{"formula": "Ga5P2As2Sb", "sg": "R3m", "case": "on the lattice of In5P2As2Sb", "xc": "PET-MAD-S 1.6 (machine-learned potential)", "remark": "without LO-TO splitting", "ω_max(Γ) [cm^-1]": 295}
{"formula": "TaCu2", "sg": "P6/mmm", "xc": "GGA-PBEsol", "remark": "without LO-TO splitting", "ω_max(Γ) [cm^-1]": 260}
{"formula": "Ta2Se", "sg": "P4/nmm", "case": "-2.4% uniaxial strain along [110]", "xc": "r2SCAN+D3(BJ)", "remark": "without LO-TO splitting", "ω_max(Γ) [cm^-1]": 216}
{"formula": "Zr2Ir2BiSb", "sg": "P-4m2", "xc": "optB88-vdW", "remark": "without LO-TO splitting", "ω_max(Γ) [cm^-1]": 214}
{"formula": "HfTiRuZn", "sg": "I4/mmm", "xc": "PET-MAD-S 1.6 (machine-learned potential)", "remark": "without LO-TO splitting", "ω_max(Γ) [cm^-1]": 242}
{"formula": "ordered PbSi0.25Ge0.75", "sg": "R3m", "xc": "GGA-PBEsol", "remark": "without LO-TO splitting", "ω_max(Γ) [cm^-1]": 379}
{"formula": "CdHgSeTe", "sg": "Pm", "case": "+1.6% uniaxial strain along [001], other dimensions held", "xc": "MACE-MPA-0 (machine-learned potential)", "remark": "without LO-TO splitting", "ω_max(Γ) [cm^-1]": 156}
{"formula": "AlSBr", "sg": "Pmn21", "xc": "rVV10", "remark": "without LO-TO splitting", "ω_max(Γ) [cm^-1]": 453}